First-principles data

IrPtRu2Ni4Si4 in I4mm was studied in DFT-r2SCAN, where its ΔH_f equals -0.52 eV atom⁻¹.
Within DFT-PBEsol, Sc4PSb3 in Cmmm is found to have a ΔH_f of -1.09 eV atom⁻¹.
Within optB88-vdW, Au2SiS3 in Cc is found to have a ΔH_f of -0.33 eV atom⁻¹.
PdIrSi2 in Pmn21 was studied in PET-OMat-S (machine-learned potential), where its ΔH_f equals -0.64 eV atom⁻¹.
Within DFT-HSE06, PdRuSi2 in Fm-3m is found to have a ΔH_f of -0.34 eV atom⁻¹.
Ge4SSe2Te in Cmmm was studied in DFT-r2SCAN, where its ΔH_f equals -0.09 eV atom⁻¹.
Ru2Ni4AlGe5 in I4/mmm was studied in optB88-vdW (remark: doubtful: it includes the strain energy of another functional's geometry), where its ΔH_f equals -0.13 eV atom⁻¹.
Within DFT-PBEsol, ZnBa3O4 in R-3c is found to have a ΔH_f of -2.35 eV atom⁻¹.
AgCs2GaF6 in P-3m1 was studied in DFT (LDA) (remark: doubtful: it includes the strain energy of another functional's geometry), where its ΔH_f equals -2.54 eV atom⁻¹.
Within DFT (LDA), ordered ZnS0.75Te0.25 in R3m (remark: doubtful: it includes the strain energy of another functional's geometry) is found to have a ΔH_f of -0.69 eV atom⁻¹.
Cu2ZnCoMg2 in C2/m was studied in PET-OMat-S (machine-learned potential), where its ΔH_f equals -0.10 eV atom⁻¹.
PtRh2Ru in I4/mmm was studied in AM05, where its ΔH_f equals -0.01 eV atom⁻¹.
Within DFT-r2SCAN, Ag3Au in P63/mmc is found to have a ΔH_f of -0.05 eV atom⁻¹.
GeMo3C3Sn in Amm2 was studied in DFT-r2SCAN, where its ΔH_f equals 0.52 eV atom⁻¹.
Within DFT-PBEsol, CsRbLi2S2 in P4mm is found to have a ΔH_f of -1.24 eV atom⁻¹.
Within r2SCAN+rVV10, YNi2Zn4 in I4/mmm is found to have a ΔH_f of -0.30 eV atom⁻¹.
Mo3In in P4/mmm was studied in optB88-vdW, where its ΔH_f equals 0.28 eV atom⁻¹.
Within r2SCAN+D3(BJ), ordered In0.2Ga0.4Al0.4P0.6Sb0.4 in Cm is found to have a ΔH_f of -0.37 eV atom⁻¹.
Within DFT-PBEsol, TaMo2 in Cmcm is found to have a ΔH_f of -0.12 eV atom⁻¹.
Within DFT-PBEsol, YNa3P2O8 in C2/m is found to have a ΔH_f of -2.61 eV atom⁻¹.
Within DFT-r2SCAN, ZrBaAs2 in P63/mmc is found to have a ΔH_f of -1.34 eV atom⁻¹.
LuKFr2I6 in Fm-3m was studied in SCAN+rVV10, where its ΔH_f equals -1.84 eV atom⁻¹.
Within DFT-HSE06, InNiRuZr in F-43m is found to have a ΔH_f of -0.46 eV atom⁻¹.
RhPdSrGe2 in I-4m2 was studied in MS-B86bl, where its ΔH_f equals -0.74 eV atom⁻¹.